With r²SCAN+rVV10 with HSE06 band edges, we obtain for monoclinic BaSn₂O₂(OH)₂ [P2₁/m, no. 11] a p-type pinning level above the valence band edge of 0.48 eV.
Calculations on post-perovskite MgGeO₃ [Cmcm, no. 63] with r²SCAN with HSE06 band edges yield a p-type pinning level above the valence band edge of 1.26 eV and a depth of the n-type pinning level below EC of 1.09 eV.
Calculations on rhombohedral KErO₂ [R-3m, no. 166] with r²SCAN with HSE06 band edges (remark: only lower bounds) yield a p-type pinning level above the valence band edge of 0.31 eV and a depth of the n-type pinning level below EC of 1.23 eV.
With r²SCAN+rVV10 with HSE06 band edges, we obtain for monoclinic Ba₂GeP₂ [P2₁/c, no. 14] a p-type pinning level above the valence band edge of -0.16 eV and a depth of the n-type pinning level below EC of -0.50 eV.
Calculations on Zn3O(SO4)2 [P21/m] with r²SCAN with HSE06 band edges (remark: only lower bounds) yield a p-type pinning level above the valence band edge of 1.46 eV and a depth of the n-type pinning level below EC of 1.71 eV.
Calculations on hexagonal Rb₂ThF₆ [P-62m, no. 189] with r²SCAN with HSE06 band edges (remark: only lower bounds) yield a p-type pinning level above the valence band edge of 0.69 eV and a depth of the n-type pinning level below EC of 0.21 eV.
Calculations on orthorhombic BaCO₃ [Pmmn, no. 59] with r²SCAN with HSE06 band edges (remark: only lower bounds) yield a p-type pinning level above the valence band edge of 0.88 eV and a depth of the n-type pinning level below EC of 1.74 eV.
Calculations on Sn2O3 [R-3] with r²SCAN+rVV10 with HSE06 band edges yield a p-type pinning level above the valence band edge of 0.37 eV.
With r²SCAN+rVV10 with HSE06 band edges, we obtain for bulk Janus 3R-MoSeS a p-type pinning level above the valence band edge of -1.41 eV and a depth of the n-type pinning level below EC of -0.73 eV.
With r²SCAN+rVV10 with HSE06 band edges, we obtain for orthorhombic Cd₄SeS₃ [Pmn2₁, no. 31] a p-type pinning level above the valence band edge of -0.03 eV and a depth of the n-type pinning level below EC of -0.83 eV.
Calculations on rhombohedral Sr₂Zr₇O₁₆ [R-3, no. 148] with r²SCAN with HSE06 band edges (remark: only lower bounds) yield a p-type pinning level above the valence band edge of 1.62 eV and a depth of the n-type pinning level below EC of 0.37 eV.
Calculations on alpha-V₂O₅ [Pmmn, no. 59] with r²SCAN+rVV10 with HSE06 band edges yield a p-type pinning level above the valence band edge of 1.98 eV and a depth of the n-type pinning level below EC of -0.29 eV.